Computed values

| formula | space group | method | result |
|---|---|---|---|
| CuNiSr2 | R3m | PBEsol+DMFT | largest screened d-shell local moment in the paramagnetic phase 0.063 μ_B; largest instantaneous d-electron local moment 0.861 μ_B; m*/m_band 1.109 |
| Ru2TbB2 | I4/mmm | PBEsol+DMFT | largest screened d-shell local moment in the paramagnetic phase 0.103 μ_B; largest instantaneous d-electron local moment 1.493 μ_B; m*/m_band 1.100 |
| Zn2NbMg | Fm-3m | PBEsol+DMFT | largest screened d-shell local moment in the paramagnetic phase 0.685 μ_B; largest instantaneous d-electron local moment 1.959 μ_B; m*/m_band 1.421 |
| MnRb2Cl4Br2 | I4/mmm | PBEsol+DMFT | largest screened d-shell local moment in the paramagnetic phase 3.303 μ_B; largest instantaneous d-electron local moment 3.510 μ_B |